Formula & Space group & Theory & Conduction-band effective mass [m_e] \\
\hline
ScGe2TaO6 & Fm-3m & DFT-PBE & 0.29 \\